First-principles data

Task: estimate the r²SCAN+rVV10 result for HCOOH adsorbed on bare MgO(100) (coverage 0.71 per nm², intact) (remark: at best metastable, as a reacted form is lower in r2SCAN+rVV10).
Answer: shortest bond from adsorbate O to surface Mg 2.03 Å, shortest bond from adsorbate C to surface O 1.49 Å, largest change in C-O bond length on adsorption 0.158 Å, largest change in C-H bond length on adsorption 0.012 Å and largest change in O-H bond length on adsorption -0.005 Å